First-principles data

Zr3C2 (P63/mmc, #194) was studied in r2SCAN, where its volume equals 15.9 Å³ per atom.